Zn2ScAlO5 [P63/mmc], (10-10) surface
functional: DFT-r2SCAN
ionization energy: 6.0 eV

cubic Al2BeSe4 [Fd-3m], (1 1 1) face
functional: DFT-r2SCAN
ionization energy: 5.5 eV

tetragonal GeTe2Tl [I4/mcm], (2 1 1) face
functional: r2SCAN+rVV10
ionization energy: 4.3 eV

CsSbO3 [C2/m], (001) surface
functional: DFT-r2SCAN
ionization energy: 3.9 eV

orthorhombic AgSTl [Pbca], (0 0 1) face
functional: DFT-r2SCAN
ionization energy: 4.2 eV

hexagonal FLi [P6_3/mmc], (0001) face
functional: DFT-r2SCAN
ionization energy: 8.3 eV
measured: FLi (Fm-3m): ionisation energy 12 eV (approximate value, top of F 2p valence band)

tetragonal BeSe2Zn [I-42d], (1 0 2) face
functional: r2SCAN+rVV10
ionization energy: 6.1 eV

rhombohedral Bi2Hg3O6 [R-3c], (01-15) face
functional: r2SCAN+rVV10
ionization energy: 5.6 eV